Calculated properties

Calculations on La4Ir2S in C2/m with r²SCAN yield a compression modulus of 45 GPa.

With r²SCAN, we obtain for tetragonal MgAu₆Sn in P4/mmm, No. 123 an average interband ε₂ between 800 and 2500 nm of 44.

With r2SCAN+rVV10, we obtain for tetragonal Sr₂SbH in P4/nmm, No. 129 a Sr–H nearest-neighbor distance of 2.46 Å and a Sb–H nearest-neighbor distance of 3.30 Å.

Calculations on (NH4)2Mo4O13 in P-1 with r2SCAN+rVV10 yield an average Bader volume of N of 15.1 Å³, an average Bader volume of H of 2.6 Å³, an average Bader volume of Mo of 9.4 Å³ and an average Bader volume of O of 15.4 Å³.

Calculations on monoclinic Ba₂PtIn₂ in C2/m, No. 12 with r²SCAN yield a bare plasma frequency ω_pl of 2.90 eV, a Fermi velocity v_F (rms) of 3.90 ×10⁵ m/s, a resistivity–mean free path product (ρλ) of 24.9 ×10⁻¹⁶ Ω m², a lowest Drude plasma frequency of 1.72 eV, a largest principal plasma frequency of 3.90 eV and a product of bulk resistivity and mean free path (ρ_0λ) along the optimal axis of 14.1 ×10⁻¹⁶ Ω m².

Calculations on monoclinic Ba₂FeV₂O₉ in P2₁/m, No. 11 with r2SCAN+U yield a V_zz at the Fe nucleus of 2.91 ×10²¹ V/m² and a η_Q(Fe) of 0.83.

Calculations on orthorhombic Y₄Ni₃Ge₈ in Pmm2, No. 25 with r²SCAN yield a Re(ε) at 633 nm of 3.4 and an imaginary permittivity ε″ at 633 nm of 19.

With HSE06, we obtain for rhombohedral SrMg₂Au₂Sn₂ in R3̄m, No. 166 a theoretical bandgap of 0.00 eV.